Calculations on Tl5Ca3 (Cmcm, orthorhombic) (at the r2SCAN equilibrium geometry, lattice constants ordered b < a < c) with r2SCAN with spin–orbit coupling + Boltzmann transport with a constant relaxation time (remark: the same calculation in r2SCAN missed its lab check on Hall coefficients for a constant mean free path; a component's sign depends on the scattering that is assumed) yield an ordinary Hall coefficient for B ∥ a and ωcτ ≪ 1 at 295 K (RH < 0 for electrons) of 3.14 ×10⁻¹⁰ m³/C, an ordinary RH at 295 K (H ∥ b, low-field limit, negative if electron-like) of 8.55 ×10⁻¹⁰ m³/C, an ordinary Hall coefficient R0 in the low-field limit (T = 295 K, H ∥ c, negative for electrons) of 2.20 ×10⁻¹⁰ m³/C and an ordinary RH at 295 K (low-field limit, directional average, negative if electron-like) of 4.63 ×10⁻¹⁰ m³/C.

With HSE06, we obtain for F at the C position in 3C-SiC (F-43m, cubic) (lowest-energy structure taken separately for each charge) (remark: not checked against measurements) a Fermi level above EV at which the stable charge state changes between +2 and +1, for a hydrostatic volume change of -1.5% of 1.187 eV, a Fermi level above EV at which the stable charge state changes between +2 and +1, for a hydrostatic volume change of +1.5% of 1.221 eV, a (+2/+1) transition level above the valence band maximum under +2% biaxial (001) in-plane strain, for the lowest-energy orientation of 0.952 eV and a (+2/+1) charge transition level above the VBM at +1% strain under uniaxial stress along [110], most favorable defect orientation of 1.126 eV.

Calculations on an Pd cluster (n = 5) deposited on α-cristobalite SiO2(101) with 4.9 Q³ (single) silanols per nm² (minimum-energy configuration found, non-reacted with the surface) with rev-vdW-DF2 (remark: the same calculation in r2SCAN+rVV10 missed its lab check; may include a change of the surface itself; rests on an intact structure that is metastable against reacting with the surface; a cluster changed between flat and heaped in this method; the flat form isn't level) yield an energy cost of dividing into two surface-bound clusters with 3 and 2 atoms of 2.51 eV.

Calculations on H2 on Ni(111) with optB88-vdW//rev-vdW-DF2 (remark: the same calculation in rev-vdW-DF2 missed its lab check) yield an adsorption energy, with more negative values meaning stronger binding of -0.20 eV.